Calculated properties

| Formula | Case | Functional | Remark | Result |
|---|---|---|---|---|
| amorphous InGaZnO4 of low density (5.53 g/cm³) | metal with a share of the trapped electrons at an O vacancy holding one H (charge -1; with two electrons trapped on metals) | DFT-r2SCAN | such values missed their lab check, which had only other elements; a learned potential made the glass; some sites may ionize in a larger cell; some sites aren't minima in HSE06; some sites include a lasting rearrangement of the glass; most sites are probably less stable than at charge +1 | mean magnitude of the ¹¹⁵In quadrupolar coupling constant C_Q over 26 sites where that atom is In 334 MHz; magnitude of the ¹¹⁵In NQCC C_Q, lowest of 26 In-occupied sites 162 MHz; ¹¹⁵In quadrupole coupling e²qQ/h (C_Q), largest magnitude among 26 sites occupied by In 567 MHz; variability (1 SD) in the magnitude of the ¹¹⁵In QCC (C_Q) across 26 In-occupied sites 115 MHz; absolute value of C_Q(¹¹⁵In), averaged over the 10 sites with 3-fold oxygen coordination 367 MHz; absolute value of C_Q(¹¹⁵In), averaged over the 11 sites with 4-fold oxygen coordination 276 MHz |
| a-InGaO (In:Ga = 3:1) | metal with a share of the trapped electrons at an O vacancy (charge 0) | HSE06 on r2SCAN geometries | such values missed their lab check, which had only other elements; a learned potential made the glass; some sites may ionize in a larger cell; some sites aren't minima in HSE06; some sites include a lasting rearrangement of the glass | mean magnitude of the ¹¹⁵In quadrupolar coupling constant C_Q over 16 sites where that atom is In 249 MHz; magnitude of the ¹¹⁵In NQCC C_Q, lowest of 16 In-occupied sites 121 MHz; ¹¹⁵In quadrupole coupling e²qQ/h (C_Q), largest magnitude among 16 sites occupied by In 421 MHz; variability (1 SD) in the magnitude of the ¹¹⁵In QCC (C_Q) across 16 In-occupied sites 77 MHz; absolute value of C_Q(¹¹⁵In), averaged over the 3 sites with 3-fold oxygen coordination 351 MHz; absolute value of C_Q(¹¹⁵In), averaged over the 8 sites with 4-fold oxygen coordination 239 MHz |